Simulation summary

With DFT-r2SCAN, we obtain for tetragonal Y5Ag intermetallic (P4/mmm) a volume of 30.3 Å³/atom.